{"formula": "gas-phase ligand exchange between AlCl3 and SiH2I2 to form AlCl2I and SiH2ClI", "xc": "transition-state theory with Eckart tunneling on CCSD(T)//ωB97X-D3(BJ)", "remark": "not checked against measurements; its basis overbinds saddles with such heavy atoms, so the barrier is probably too low", "log10 of the rate constant in cm³ molecule⁻¹ s⁻¹ (100 °C, high-pressure limit)": -21.0, "log10 of the rate constant in cm³ molecule⁻¹ s⁻¹ (200 °C, high-pressure limit)": -19.8, "log10 of the rate constant in cm³ molecule⁻¹ s⁻¹ (300 °C, high-pressure limit)": -18.9, "log10 of the rate constant in cm³ molecule⁻¹ s⁻¹ (400 °C, high-pressure limit)": -18.3}
{"formula": "gas-phase reaction HfCpCl3 + cyclo[CH2SiH2CH2SiH2] → Hf(CH2SiH2CH2SiH2(cyclo[CHCHCHCHCH]))Cl3", "case": "second reactant: a molecular model of a carbosilane ring of two Si; surface modeled: a low-k organosilicate", "xc": "transition-state theory with Eckart tunneling on PW6B95-D3(BJ)//ωB97X-D3(BJ)", "remark": "not checked against measurements; another of the model's groups binds in the highest saddle, which may lie too low", "log10 of the rate constant in cm³ molecule⁻¹ s⁻¹ (100 °C, high-pressure limit)": -44.1, "log10 of the rate constant in cm³ molecule⁻¹ s⁻¹ (200 °C, high-pressure limit)": -38.2, "log10 of the rate constant in cm³ molecule⁻¹ s⁻¹ (300 °C, high-pressure limit)": -34.3, "log10 of the rate constant in cm³ molecule⁻¹ s⁻¹ (400 °C, high-pressure limit)": -31.6}
{"formula": "gas-phase oxidative addition of SiH2Cl2 to RhCl(CO) to form Rh(SiH2Cl)Cl2(CO)", "xc": "transition-state theory with Eckart tunneling on CCSD(T)//ωB97X-D3(BJ)", "remark": "the same calculation in ωB97M-V missed its lab check on rates; a lower saddle may exist; needs a change of spin, so may be far slower; overstated, as the saddle lies below the reactants; may be far slower at low pressure; its basis overbinds saddles with such heavy atoms, so the barrier is probably too low", "log10 of the rate constant in cm³ molecule⁻¹ s⁻¹ (100 °C, singlet path, high-pressure limit)": -9.6, "log10 of the rate constant in cm³ molecule⁻¹ s⁻¹ (200 °C, singlet path, high-pressure limit)": -10.1, "log10 of the rate constant in cm³ molecule⁻¹ s⁻¹ (300 °C, singlet path, high-pressure limit)": -10.8, "log10 of the rate constant in cm³ molecule⁻¹ s⁻¹ (400 °C, singlet path, high-pressure limit)": -11.3}
{"formula": "the gas-phase ligand exchange SiH3N(CH3)2 + AlI3 → SiH2IN(CH3)2 + AlHI2", "xc": "transition-state theory with Eckart tunneling on PBE0-D3(BJ)//ωB97X-D3(BJ)", "remark": "not checked against measurements; the pair may be trapped as a complex", "log10 of the rate constant in cm³ molecule⁻¹ s⁻¹ (100 °C, high-pressure limit)": -17.7, "log10 of the rate constant in cm³ molecule⁻¹ s⁻¹ (200 °C, high-pressure limit)": -17.3, "log10 of the rate constant in cm³ molecule⁻¹ s⁻¹ (300 °C, high-pressure limit)": -17.0, "log10 of the rate constant in cm³ molecule⁻¹ s⁻¹ (400 °C, high-pressure limit)": -16.8}
{"formula": "gas-phase reaction HN(CH3)2 + Si(CH3)(OSiH3)3 → CH4 + Si(OSiH3)3(N(CH3)2)", "case": "second reactant: a molecular model of a methyl; surface modeled: a low-k organosilicate", "xc": "transition-state theory with Eckart tunneling on ωB97M-V//ωB97X-D3(BJ)", "remark": "not checked against measurements", "log10 of the rate constant in cm³ molecule⁻¹ s⁻¹ (100 °C, high-pressure limit)": -38.8, "log10 of the rate constant in cm³ molecule⁻¹ s⁻¹ (200 °C, high-pressure limit)": -33.7, "log10 of the rate constant in cm³ molecule⁻¹ s⁻¹ (300 °C, high-pressure limit)": -30.4, "log10 of the rate constant in cm³ molecule⁻¹ s⁻¹ (400 °C, high-pressure limit)": -27.9}
{"formula": "gas-phase ligand exchange between BBr3 and SiH2Cl2 to form BBr2Cl and SiH2BrCl", "xc": "transition-state theory with Eckart tunneling on r2SCAN-D4//ωB97X-D3(BJ)", "remark": "not checked against measurements", "log10 of the rate constant in cm³ molecule⁻¹ s⁻¹ (100 °C, high-pressure limit)": -30.3, "log10 of the rate constant in cm³ molecule⁻¹ s⁻¹ (200 °C, high-pressure limit)": -27.0, "log10 of the rate constant in cm³ molecule⁻¹ s⁻¹ (300 °C, high-pressure limit)": -24.8, "log10 of the rate constant in cm³ molecule⁻¹ s⁻¹ (400 °C, high-pressure limit)": -23.3}
{"formula": "gas-phase oxidative addition Rh(C2H4)2(acac) + SiH4 → RhH(C2H4)2(SiH3)(acac)", "case": "acac: acetylacetonate", "xc": "transition-state theory with Eckart tunneling on PW6B95-D3(BJ)//ωB97X-D3(BJ)", "remark": "the same calculation in ωB97M-V missed its lab check on rates; may be far slower at low pressure", "log10 of the rate constant in cm³ molecule⁻¹ s⁻¹ (100 °C, high-pressure limit)": -18.2, "log10 of the rate constant in cm³ molecule⁻¹ s⁻¹ (200 °C, high-pressure limit)": -17.2, "log10 of the rate constant in cm³ molecule⁻¹ s⁻¹ (300 °C, high-pressure limit)": -16.5, "log10 of the rate constant in cm³ molecule⁻¹ s⁻¹ (400 °C, high-pressure limit)": -16.0}
{"formula": "the gas-phase insertion NbH3Cp2 + SiH2 → NbH2(SiH3)Cp2", "xc": "transition-state theory with Eckart tunneling on ωB97M-V//ωB97X-D3(BJ)", "remark": "this method missed its lab check on rates; in ωB97M-V at 300 °C it's limited by collisions, so only an upper bound; overstated, as the saddle lies below the reactants; may be far slower at low pressure", "log10 of the rate constant in cm³ molecule⁻¹ s⁻¹ (100 °C, high-pressure limit)": -9.4, "log10 of the rate constant in cm³ molecule⁻¹ s⁻¹ (200 °C, high-pressure limit)": -9.3, "log10 of the rate constant in cm³ molecule⁻¹ s⁻¹ (300 °C, high-pressure limit)": -9.3, "log10 of the rate constant in cm³ molecule⁻¹ s⁻¹ (400 °C, high-pressure limit)": -9.2}